DFT results

free-standing (101) slab of tetragonal (P42/nmc) ZrO2 with 3 cation layers, 3.6 x 3.6 x 5.2 Å reference cell for hkl, uncovered surfaces | r2SCAN+rVV10 (remark: not checked against measurements) | effective coordination number in cation layer 1 (counted from the surface, mean of both faces) 6.0 | effective coordination number in cation layer 2 (counted from the surface, mean of both faces) 7.1
slab model of the antipolar orthorhombic Pbca HfO2 (001) surface (free-standing, 6 cation layers), indexed with a = 10.0 Å, b = 5.2 Å, c = 5.0 Å, clean slab biaxially strained by -3% | r2SCAN+rVV10 (remark: not checked against measurements) | effective coordination number in cation layer 1 (counted from the surface, mean of both faces) 5.1 | effective coordination number in cation layer 2 (counted from the surface, mean of both faces) 6.7 | effective coordination number in cation layer 3 (counted from the surface, mean of both faces) 6.8